{"formula": "CaO in the rock-salt structure with Sr occupying 8 of the 16 Ca sites in the cell", "case": "one quasi-random cell, stress-free, space group P1, pseudocubic axes a ≤ b ≤ c", "xc": "PBEsol", "remark": "not checked against measurements; includes local shifts around the defects", "site-averaged Ca polar displacement δ_a [Å]": 0.001, "average polar displacement of Ca along b [Å]": 0.000, "mean polar displacement Δ_Ca along c [Å]": 0.000, "point-charge polarization with formal ionic charges [μC/cm2]": 0.1}